Computed values

With EAM (force field), we obtain for the (11-20) surface of CoPdNi2 [P3m1] (5.1 Å film) a surface energy σ of 1.87 J m⁻².
Calculations on ZnIn₂Se₄ [I4₁/amd] with DFT (r2SCAN) yield an a-axis length of 7.901 angstrom and a c lattice constant of 11.17 angstrom.
Calculations on MgLaNiAl (110) [Cmc2₁] (4.0 Å thick) with r²SCAN+rVV10 yield a vacuum work function of 3.48 eV.
With r²SCAN+D3(BJ)-ATM, we obtain for HfMoO₄ (110) [I4₁/amd] (3.5 Å thick) a valence band maximum below the vacuum level of 3.86 eV.
With HISS+SOC, we obtain for a two-dimensional structure of TeAsI [P2₁/m] (2L) a computed E_g of 1.52 eV.
With DFT (r2SCAN), we obtain for a neutral tin-on-tantalum antisite defect (Sn_{Ta}) in TaSn₂ [I4/mcm] (24-atom host supercell) a density of electronic states g(E) within roughly 0.4 eV on either side of the Fermi level of 0.517 states/eV per atom.
Calculations on La₂WO₆ (100) [Pmn2₁] (11.0 Å thick) with hybrid DFT (HSE06) yield a valence band maximum below the vacuum level of 7.99 eV.
Calculations on PbCuAsF [P4/nmm] with hybrid DFT (HSE06) yield an atomic volume of 18.1 Å^3/atom.
Calculations on a substitutional hafnium impurity at the calcium site (Hf_{Ca}) in infinite-layer CaCuO₂ (substituted fraction x = 1/8) with DFT (r2SCAN) yield an a-axis length of 3.857 angstrom, a c lattice constant of 3.116 angstrom, an average distance from the impurity site to the 8 nearest atoms of 2.261 angstrom and a volumetric strain based on volume per atom of -0.313 %.
Calculations on neutral interstitial hydrogen (Hᵢ) in TaNbMoAl₉ [Fmm2] (36-atom host supercell) with hybrid DFT (HSE06) yield a density of electronic states g(E) within roughly 0.4 eV on either side of the Fermi level of 0.239 states/eV per atom.
With DFT (LDA), we obtain for Pb₄SnSe₂Te₃ (010) [Imm2] (12.6 Å thick) (remark: doubtful: the k-points may have missed a band edge, or a crossing of bands) a computed E_g of 0.91 eV.
Calculations on PdAu₃Sn₆ [P3m1] with DFT (PBEsol) yield a C33 of 122.7 GPa, a C44 of 19.86 GPa, a Hill-averaged Poisson ratio of 0.395, a polycrystalline longitudinal elastic wave velocity v_l of 3.329 km/s, a transverse sound velocity v_t of the polycrystalline aggregate of 1.388 km/s and a θ_D from elastic constants of 163.9 K.
Calculations on BaPt2As2 [I4/mmm] with hybrid DFT (HSE06) yield a density of electronic states g(E) within roughly 0.2 eV on either side of the Fermi level of 0.351 states/eV per atom.
Calculations on W substituting for Mo in MoN [P3m1] (1 in 18) with DFT (PBEsol) yield a substitution energy of 0.35 eV.
Calculations on a neutral hydrogen vacancy defect (Vac_{H}) (site 3 of 4) in AgCN₄H₄ [P1̄] (40-atom host supercell) with rVV10 (remark: doubtful: differences from other cells or methods may come from unequal k-meshes, smearings or other settings) yield a maximum local spin moment of 0.188 μ_B.
Calculations on Y₂Pd₆B (0001) [R3̄m] (9.3 Å thick) with DFT (r2SCAN) yield a vacuum work function of 4.36 eV.
With WC, we obtain for the (11-20) surface of Ba2Pt [R-3m] (13.5 Å film) a density of electronic states g(E) within roughly 0.2 eV on either side of the Fermi level of 0.625 states/eV per atom.
With DFT (r2SCAN), we obtain for MgNiN [P42/mmc] a density of electronic states g(E) within roughly 0.4 eV on either side of the Fermi level of 0.586 states/eV per atom.
With DFT (r2SCAN), we obtain for SrCu₄Sn₂ (101) [I4/mcm] (8.4 Å thick) a mean nearest-neighbour (NN) spacing of 2.591 angstrom, a height difference between the highest and lowest nuclei in the film of 7.345 angstrom and a minimum atomic pair distance r_min of 2.389 angstrom.
With HISS, we obtain for a neutral tantalum-on-nickel antisite defect (Ta_{Ni}) (12-fold site) in TaNi₇As₂ [I4/mmm] (50-atom host supercell) a density of electronic states g(E) within roughly 0.4 eV on either side of the Fermi level of 0.411 states/eV per atom.
With BEEF-vdW, we obtain for the (0001) surface of Mg6RhAg2 [P-3m1] (8.7 Å film) (remark: doubtful) a density of electronic states g(E) within roughly 0.2 eV on either side of the Fermi level of 0.502 states/eV per atom.
Calculations on a neutral carbon vacancy defect (Vac_{C}) (site 1 of 3) in Ge₈Si₅C₃ [Cm] (48-atom host supercell) with HSE12s yield a density of electronic states g(E) within roughly 0.4 eV on either side of the Fermi level of 0.136 states/eV per atom.
With WC, we obtain for Ta₃Au₂ [I4/mmm] a computed E_g of 0.00 eV.
Calculations on Mg₂SnSiP₄ [I4̄] with DFT (PBEsol) yield a hole eff. mass (directional harmonic avg.) of 0.425 m_e, a shear modulus (VRH average) of 28.86 GPa, a Young's modulus (Voigt–Reuss–Hill average) of 75.79 GPa, a C11 of 99.75 GPa and a C12 of 51.15 GPa.
Calculations on Y₃Pd₂Mg [P4/mmm] with HISS yield a density of electronic states g(E) within roughly 0.4 eV on either side of the Fermi level of 0.546 states/eV per atom.
Calculations on a two-dimensional structure of MnAs₂F₁₂ [P1̄] (1L) with hybrid DFT (HSE06) yield a computed E_g of 5.29 eV.
With PET-OMat-S (machine-learned potential), we obtain for Ni₅Cu [P6̄m2] an atomic volume of 10.9 Å^3/atom.
With optPBE-vdW, we obtain for a substitutional bismuth impurity at the nickel site (Bi_{Ni}) in rhombohedral LaNiO₃ (substituted fraction x = 1/8) a density of electronic states g(E) within roughly 0.4 eV on either side of the Fermi level of 0.293 states/eV per atom.
With DFT (r2SCAN), we obtain for CuCdGaS₃ [Cm] an electron band mass of 0.14 m_e.
With hybrid DFT (HSE06), we obtain for a substitutional aluminum impurity at the vanadium site (Al_{V}) in AlB2-type VB₂ [P6/mmm] (substituted fraction x = 1/8) (remark: doubtful: it includes the strain energy of another functional's geometry) a substitution energy of 2.81 eV.
Calculations on a neutral calcium vacancy defect (Vac_{Ca}) in CaAg₂Si₂ [I4/mmm] (25-atom host supercell) with DFT (r2SCAN) yield a density of electronic states g(E) within roughly 0.4 eV on either side of the Fermi level of 0.345 states/eV per atom.
With revTPSS, we obtain for Sb₃As₅Te₆ [Pm] (remark: doubtful: it includes the strain energy of another functional's geometry) an E_form of -0.01 eV per atom.